Q: What does DFT (r2SCAN) give for hexagonal YMn3AlGe (P-6m2)?
A: The ΔH<sub>f</sub> is -0.3 eV per atom.